| Crystal | Space group | Theory | Formation energy [eV/atom] |
|---|---|---|---|
| Ti2CoCu | P4/mmm | PET-OMat-S (machine-learned potential) | -0.22 |